First-principles data

transition-state theory on PBEsol with r2SCAN+rVV10's prefactor run on single Cu adatom on Ta(110) with Zn in a quarter of its top layer (remark: not checked against measurements; the added element's arrangement is assumed; the prefactor is assumed, and may be tenfold off) finished: site-exchange rate per path with a top-layer atom, 25 °C = 0.022 s⁻¹, site-exchange rate per path with a top-layer atom, 100 °C = 15 s⁻¹, site-exchange rate per path with a top-layer atom, 250 °C = 26000 s⁻¹, site-exchange rate per path with a top-layer atom, 400 °C = 1.6e+06 s⁻¹
transition-state theory on r2SCAN+rVV10 with RPBE's prefactor run on single Mo adatom on Co(0001) with Sb in a quarter of its top layer (remark: not checked against measurements; the adatom is metastable, as it's lower once it enters or rearranges the surface; the added element's arrangement is assumed; the prefactor is assumed, and may be tenfold off) finished: site-exchange rate per path with a top-layer atom, 25 °C = 1.4 s⁻¹, site-exchange rate per path with a top-layer atom, 100 °C = 380 s⁻¹, site-exchange rate per path with a top-layer atom, 250 °C = 230000 s⁻¹, site-exchange rate per path with a top-layer atom, 400 °C = 8e+06 s⁻¹
transition-state theory on RPBE with r2SCAN+rVV10's prefactor run on single W adatom on W(110) with 25% of the surface-layer atoms replaced by Mg (remark: not checked against measurements; the added element's arrangement is assumed; the prefactor is assumed, and may be tenfold off) finished: site-exchange rate per path with a top-layer atom, 25 °C = 2.7e-28 s⁻¹, site-exchange rate per path with a top-layer atom, 100 °C = 3.5e-20 s⁻¹, site-exchange rate per path with a top-layer atom, 250 °C = 6.1e-11 s⁻¹, site-exchange rate per path with a top-layer atom, 400 °C = 8.2e-06 s⁻¹
transition-state theory on RPBE with PBEsol's prefactor run on a single Ru adatom on two layers of pseudomorphic Co on Cu(100) (remark: not checked against measurements; the added element's arrangement is assumed; the prefactor is assumed, and may be tenfold off) finished: site-exchange rate per path with a top-layer atom, 25 °C = 0.0056 s⁻¹, site-exchange rate per path with a top-layer atom, 100 °C = 5.2 s⁻¹, site-exchange rate per path with a top-layer atom, 250 °C = 12000 s⁻¹, site-exchange rate per path with a top-layer atom, 400 °C = 910000 s⁻¹
transition-state theory on RPBE with PBEsol's prefactor run on single Ru adatom on the Mo(100) surface (remark: the same calculation in r2SCAN+rVV10 missed its lab check on barriers; the prefactor is assumed, and may be tenfold off) finished: site-exchange rate per path with a top-layer atom, 25 °C = 7.4e-08 s⁻¹, site-exchange rate per path with a top-layer atom, 100 °C = 0.00059 s⁻¹, site-exchange rate per path with a top-layer atom, 250 °C = 17 s⁻¹, site-exchange rate per path with a top-layer atom, 400 °C = 4900 s⁻¹
transition-state theory on r2SCAN+rVV10 run on single Ir adatom on Ir(111) with 25% of the surface-layer atoms replaced by Zn (remark: not checked against measurements; the added element's arrangement is assumed; the prefactor is assumed, and may be tenfold off) finished: site-exchange rate per path with a top-layer atom, 25 °C = 3.1e-08 s⁻¹, site-exchange rate per path with a top-layer atom, 100 °C = 0.00030 s⁻¹, site-exchange rate per path with a top-layer atom, 250 °C = 11 s⁻¹, site-exchange rate per path with a top-layer atom, 400 °C = 3600 s⁻¹